When a bilayer of WSiGeN4 (N-Si-N-W-N-Ge-N from the bottom) on MoSi2N4 in AbBcBbA BaAcAaB stacking (stacking sequence read from the bottom up, capital letters denote anions, lattice-matched by strain) is calculated with HSE06-D3(BJ) on r2SCAN+rVV10 geometries (remark: not checked against measurements), the electrostatic potential difference (vacuum above minus vacuum below) is -562.2 mV.
When a 3-layer stack of α-In2Se3-type In2S3 (fourfold side down) in AbBcA BaAcB AbBcA stacking (stacking listed bottom to top, anions in uppercase) is calculated with optB86b-vdW (remark: not checked against measurements; rough, as the gap is nearly or fully closed), the electrostatic potential difference (vacuum above minus vacuum below) is -2823.3 mV and the out-of-plane dipole moment per unit area P_2D (positive upward) is -24.998 pC/m.
When a bilayer of H-MoSeTe (Se-Mo-Te from the bottom) in AbA AbA stacking (stacking listed bottom to top, anions in uppercase) is calculated with rev-vdW-DF2 (remark: not checked against measurements), the electrostatic potential difference (vacuum above minus vacuum below) is 1301.4 mV.
We ran HSE06-D3(BJ) on r2SCAN+rVV10 geometries on a bilayer of ZrSSe (S-Zr-Se from the bottom) on ZrS2 in AbC BcA stacking (sites lettered from the bottom, anions in capitals, strained to a common lattice) (remark: not checked against measurements) and found that its electrostatic potential difference (vacuum above minus vacuum below) is -47.9 mV.
We ran HSE06-D3(BJ) on r2SCAN+rVV10 geometries on an AP-stacked CdI2-type ZnBr2-on-ZrSe2 bilayer in the AbC BaC registry (stacking sequence read from the bottom up, capital letters denote anions, lattice-matched by strain) (remark: not checked against measurements) and found that its electrostatic potential difference (vacuum above minus vacuum below) is 41.6 mV.
We ran optB86b-vdW on a HfSSe (Se-Hf-S from the bottom) on GaSe bilayer in AbbA AcB stacking (stacking sequence read from the bottom up, capital letters denote anions, lattice-matched by strain) (remark: not checked against measurements) and found that its electrostatic potential difference (vacuum above minus vacuum below) is -62.8 mV.
When a parallel bilayer of CdCl2 on SnSe2 midway between AbC AbC and AbC BcA stacking (sites lettered from the bottom, anions in capitals, strained to a common lattice) is calculated with optB86b-vdW (remark: not checked against measurements), the electrostatic potential difference (vacuum above minus vacuum below) is 64.9 mV.
We ran rev-vdW-DF2 on bilayer ZnBr2 on SnSe2 (CdI2-type, parallel, AbC AbC) (stacking sequence read from the bottom up, capital letters denote anions, lattice-matched by strain) (remark: not checked against measurements) and found that its electrostatic potential difference (vacuum above minus vacuum below) is 114.5 mV, its ω_shear (rigid layers) is 14.7 cm-1 and its rigid-layer LBM frequency is 27.1 cm-1.
When an AP-stacked CdI2-type ZnBr2-on-ZrS2 bilayer in the AbC AcB registry (stacking sequence read from the bottom up, capital letters denote anions, lattice-matched by strain) is calculated with optB86b-vdW (remark: not checked against measurements), the electrostatic potential difference (vacuum above minus vacuum below) is 117.7 mV, the ω_shear (rigid layers) is 16.6 cm-1 and the rigid-layer LBM frequency is 34.5 cm-1.
We ran optB86b-vdW on a bilayer of GaSe-type GaInSe2 (Se-In-Ga-Se from the bottom) on ZrSe2 in AbC AbbA stacking (stacking sequence read from the bottom up, capital letters denote anions, lattice-matched by strain) (remark: not checked against measurements) and found that its electrostatic potential difference (vacuum above minus vacuum below) is 312.1 mV, its ω_shear (rigid layers) is 14.9 cm-1 and its rigid-layer LBM frequency is 28.1 cm-1.
When a bilayer of GaSe-type In2SSe (S-In-In-Se from the bottom) in AbbA AbbA stacking (stacking listed bottom to top, anions in uppercase) is calculated with HSE06-D3(BJ) on r2SCAN+rVV10 geometries (remark: not checked against measurements), the electrostatic potential difference (vacuum above minus vacuum below) is 396.2 mV.
When a bilayer of GaSe-type Ga2SSe (Se-Ga-Ga-S from the bottom) on GaS in AbbA AbbA stacking (sites lettered from the bottom, anions in capitals, strained to a common lattice) is calculated with HSE06-D3(BJ) on r2SCAN+rVV10 geometries (remark: not checked against measurements), the electrostatic potential difference (vacuum above minus vacuum below) is -233.1 mV.
When a heterobilayer of PtSSe over SnS2, stacked AbC CaB, with atomic planes S, Pt, Se from the bottom up in the upper layer (stacking sequence read from the bottom up, capital letters denote anions, lattice-matched by strain) is calculated with HSE06-D3(BJ) on r2SCAN+rVV10 geometries (remark: not checked against measurements), the electrostatic potential difference (vacuum above minus vacuum below) is 730.1 mV.
We ran optB86b-vdW on a bilayer of H-MoSTe (S-Mo-Te from the bottom) in AbA AcA stacking (stacking listed bottom to top, anions in uppercase) (remark: not checked against measurements; rough, as the gap is nearly or fully closed) and found that its electrostatic potential difference (vacuum above minus vacuum below) is 2581.0 mV.
We ran HSE06-D3(BJ) on r2SCAN+rVV10 geometries on 2L WSSe (SeWS–SWSe, AbA BcB stacking) (under +4% biaxial strain, stacking listed bottom to top, anions in uppercase) (remark: not checked against measurements) and found that its electrostatic potential difference (vacuum above minus vacuum below) is -67.2 mV.